First-principles data

1. Rb<sub>3</sub>BP<sub>2</sub> [C2/c, #15]: r2SCAN+rVV10 shear modulus 9 GPa, modulus of elasticity 23 GPa
2. CdCuAgSiS<sub>4</sub> [I-4, #82]: DFT-HSE06 calculated VBM–CBM gap 2.1 eV
3. Zr7Pt10 [Cmce], (101) surface: DFT-r2SCAN electron work function 4.2 eV
4. IrSc<sub>3</sub>O<sub>6</sub> [R-3, #148], missing O atom: r2SCAN, against HSE06's band edges oxygen vacancy donor level below the conduction band minimum 3.20 eV
5. AgCuZnSnSe4 [I-4]: r2SCAN+rVV10 formation enthalpy -0.4 eV atom⁻¹
6. Y3O4Br [Cmcm]: DFT-HSE06 calculated smallest valence-to-conduction band separation at the same k-point 5.82 eV, calculated band gap including spin-orbit coupling 5.81 eV, theoretical density 4.95 g/cm^3, energy above the convex hull of competing phases 0 meV/atom
7. Sc2Mo4Al3C3 [Cmcm]: DFT-r2SCAN magnetic moment per atom 0.0 μB per atom
8. GaZnCuSe<sub>3</sub> [I-42d, #122]: DFT-r2SCAN magnetic moment per atom 0.0 μB per atom
9. Mo<sub>2</sub>MnTe<sub>4</sub> [C2/m, #12], double counting: following, kelvin: 600: r2SCAN+DMFT at 600 K, paramagnetic charge gap of the paramagnetic DMFT solution 0.0 eV, largest long-lived local moment along one axis in paramagnetic DMFT 4.60 Bohr magnetons, largest equal-time local moment along one axis in DMFT 4.68 Bohr magnetons
10. Mg<sub>2</sub>AgKF<sub>6</sub> [P4/mmm, #123]: DFT-r2SCAN B<sub>0</sub> 85 GPa
11. TiReB [Cmcm]: DFT-r2SCAN (remark: −1.07 eV and −0.76 eV on other faces) E<sub>ad</sub> of H using r²SCAN -1.03 eV
12. MgLu<sub>2</sub>Se<sub>4</sub>(111) surface [Fd-3m, #227]: r2SCAN+rVV10 surface energy σ 0.9 J/m²